First-principles data

r²SCAN+rVV10 predicts that a (10-10)-oriented surface of Al2GaIn3Zn6S15 (No. 157) has a surface energy of 0.68 J/m2. r²SCAN+rVV10 predicts that a (2-1-12)-oriented surface of Tl6SeS2 (No. 157) has a surface energy of 0.33 J/m2. r2SCAN meta-GGA predicts that the (10-14) surface of Co3AlTiO8 (R-3m) (no spin) has a surface energy of 1.59 J/m2. r²SCAN+rVV10 gives the (031) surface of CoBi3 (P21/c) a surface energy of 0.34 J/m2. r2SCAN meta-GGA predicts that a (10-11)-oriented surface of Fe5VTi6N2 (No. 166) has a surface energy of 2.22 J/m2. r2SCAN meta-GGA predicts that a (111)-oriented surface of Al2RhFe (No. 123) has a surface energy of 2.09 J/m2. r2SCAN meta-GGA gives the (110) surface of TaFe3 (Cmcm) a surface energy of 2.66 J/m2. DFT (PBEsol) predicts that a (110)-oriented surface of Be4CrH4 (No. 139) (treated as non-magnetic) (remark: perhaps lowered by a distortion) has a surface energy of 0.54 J/m2. r2SCAN meta-GGA predicts that a (103)-oriented surface of TiZr2O6 (No. 141) has a surface energy of 0.88 J/m2. r²SCAN+rVV10 gives a (100)-oriented surface of CuAg3TeS (No. 199) (remark: perhaps lowered by a distortion) a surface energy of 0.50 J/m2. r2SCAN meta-GGA predicts that a (211)-oriented surface of antiperovskite CuCo3N has a surface energy of 2.11 J/m2. r2SCAN meta-GGA gives a (101)-oriented surface of Al5GaBe2Si2N10 (No. 4) a surface energy of 1.91 J/m2. r2SCAN meta-GGA gives a (103)-oriented surface of chromium disilicide (No. 139) (treated as non-magnetic) a surface energy of 2.48 J/m2. r2SCAN meta-GGA predicts that the (103) surface of Mn4CuGe (P4/mmm) has a surface energy of 1.49 J/m2. r2SCAN meta-GGA predicts that a (001)-oriented surface of dititanium trioxide (No. 71) has a surface energy of 1.27 J/m2. r²SCAN+rVV10 predicts that the (10-13) surface of TlBiSe2 (P63/mmc) has a surface energy of 0.40 J/m2.